tetragonal SnPbSr$_{2}$O$_{6}$ (space group P4/mmm) / SevenNet-l3i5 (machine-learned potential) / volume: 14.9 Å³ per atom
L21 InCo$_{2}$Fe, +3% equibiaxial strain in (001), other strain components zero / PBE (remark: doubtful) / density of states within about 0.2 eV of the Fermi level: 0.515 states/eV per atom / spin polarisation near the Fermi level: -17.96 %
orthorhombic Sn$_{3}$GeSe$_{4}$ (space group Imma) / PBEsol / formation energy: -0.37 eV per atom
cubic SiTi (space group Fm$\bar{3}$m), -1.5% equibiaxial strain in (001), other strain components zero / r²SCAN (remark: without LO-TO splitting) / highest zone-center phonon: 427 cm⁻¹